Computed values

Crystal, Space group, System, Functional, Remark, Net p spin on the atom (in its PAW sphere) [electrons]
HfZrO4, Pc, "magnesium incorporated on the hafnium sublattice next to carbon incorporated on the oxygen sublattice (Mg(Hf)–C(O)), polar orthorhombic phase, Hf and Zr in alternate (001) planes, charge +1, spin 1/2, on the O site with 2 Hf and 1 Zr at a mean 2.11 Å, about C1 symmetry, nucleus: O with 1 C at 1.41 Å, 2 Zr at 2.17 to 2.34 Å and 1 Mg at 2.31 Å, 1.41 Å from the atom with the most spin", HSE06, this charge is never the stable one, 0.052
monoclinic HfO2, P21/c, "lutetium incorporated on the hafnium sublattice next to indium incorporated on the hafnium sublattice (Lu(Hf)–In(Hf)), charge -1, spin 1/2, about C1 symmetry, nucleus: O with 3 Hf at 2.05 to 2.15 Å, 2.65 Å from the atom with the most spin", HSE06, this charge is never the stable one, 0.069
AlN, -, "zirconium incorporated on the aluminum sublattice next to hafnium incorporated on the aluminum sublattice (Zr(Al)–Hf(Al)), charge -1, spin 1/2, about Cs symmetry, nucleus: N with 3 Al at 1.87 to 1.88 Å, 1 Hf at 2.14 Å and 1 Zr at 2.67 Å, 2.67 Å from the atom with the most spin", HSE06, -, 0.018
monoclinic ZrO2, -, "chromium incorporated on the zirconium sublattice (Cr(Zr)), charge -1, spin 3/2, about C1 symmetry, nucleus: O with 3 Zr at 2.08 to 2.14 Å, 2.79 Å from the atom with the most spin", HSE06, -, 0.008